Calculated properties

| Crystal | Symmetry | Functional | Remark | Mixing enthalpy with respect to Im-3m Ti5Ni3 and Im-3m Ti5Cu3 [meV atom⁻¹] |
|---|---|---|---|---|
| Ti5Cu2Ni intermetallic | I4/mmm, tetragonal | HSE06 | doubtful: the cell and its end members may not have kept one structure | 4.603 |